First-principles data

| Crystal | Space group | Functional | Result |
|---|---|---|---|
| B2AsSb | R3m | PBEsol | transverse speed of sound in a polycrystal 4.184 km/s; elastic Debye temperature 547.6 K |
| Pb2Cd3SeTe4 | I4mm | rSCAN | calculated band gap 0.00 eV |